Simulation summary

When Pca2₁ ZrO2 with 3.12% Ti on the cation sites (no applied stress, random alloy modelled by one Zr31TiO64 SQS, single-domain, axis convention: 1 the longest axis, 3 parallel to P on the fluorite-referenced branch) is calculated with r2SCAN+rVV10 (remark: not checked against measurements), the piezoelectric constant d33 is -2.9 pm/V, the piezoelectric constant d31 is -4.3 pm/V, the piezoelectric constant d32 is -3.5 pm/V, the piezoelectric constant d15 is -4.5 pm/V, the piezoelectric constant d24 is 8.1 pm/V and the piezoelectric constant d33,f of a clamped film (along c) is -5.14 pm/V.

We ran r²SCAN on wurtzite-type Al0.75Sc0.25N with lanthanum substituted on 2.08% of the cation sites (0 GPa, Al35Sc12LaN48 quasirandom supercell, single configuration, one polar domain) (remark: the same calculation in r2SCAN+rVV10 missed its lab check) and found that its piezoelectric constant d33 is 13.7 pm/V, its piezoelectric constant d31 is -5.2 pm/V, its piezoelectric constant d15 is -3.3 pm/V and its piezoelectric constant d33,f of a clamped film (along c) is 8.55 pm/V.